{"formula": "zinc-blende gallium arsenide", "sg": "F-43m", "case": "O–Se defect pair (O_{As}–Se_{As}), charge +1, spin 1/2, about Cs symmetry, nucleus: As with 4 Ga at 2.45 to 2.47 Å, 10.24 Å from the atom with the most spin", "xc": "DFT-HSE06", "remark": "this charge is never the stable one; the isotropic part lacks core polarization; in a test radical the isotropic part was over 25% off the all-electron value", "isotropic hyperfine coupling to arsenic-75 [MHz]": 7.23, "⁷⁵As dipolar hyperfine coupling A_dip (A∥ = A_iso + 2A_dip) [MHz]": 1.59}